Simulation summary

Q: What does ωB97M-V//ωB97X-D3(BJ) give for the gas-phase dissociation CuCp(CNMe)⁺ → Cu(CNMe) + Cp⁺ (CNMe: methyl isocyanide) (remark: not checked against measurements)?
A: The dissociation energy (T = 0 K) is 5.13 eV.

Task: estimate the PBEsol + Landauer transport result for the fcc Ir(111) – a-TiN – fcc Ir(111) junction, a-TiN melt-quenched and about 10 Å thick (lowest-energy configuration among 3 small samples, ordered bottom → top, parallel close-packed directions, leads aligned to each other) (remark: the same calculation in r2SCAN missed its lab check on sharp joins of pure metals; a learned potential made the glass; the film is partly ordered).
Answer: specific resistance 4.50 fΩ m², ⟨R⟩, average electron reflection probability 89.7 % and areal Landauer conductance 0.1993 ×10¹⁵ S/m²

Task: estimate the DFT (PBEsol) result for Sc/F co-substituted anatase TiO$_{2}$ with 2 Sc on the Ti sublattice and 2 F on the O sublattice per 8 f.u. (space group C2/m, lowest-energy configuration sampled, fully relaxed at zero pressure, a ≤ b in the parent anatase frame) (remark: not checked against measurements).
Answer: lattice parameter a 3.791 angstrom, lattice parameter b 3.848 angstrom, length of lattice vector c 9.878 angstrom, formula-unit volume 36.02 Å3 and largest absolute difference between a cell angle and 90° 1.3 °

Task: estimate the optB86b-vdW result for ML MoS$_{2}$ atop polar ML CuGaP$_{2}$Se$_{6}$ (2×2 on 1×1 supercell, polar layer strained to match, polarization pointing away from MoS$_{2}$, which sits on the Cu-free side) (remark: not checked against measurements).
Answer: conduction band discontinuity, E$_{c}$(MoS$_{2}$) − E$_{c}$(polar layer) 0.609 eV and conduction band edge E$_{c}$ of MoS$_{2}$ with respect to the vacuum level beneath the polar layer -3.951 eV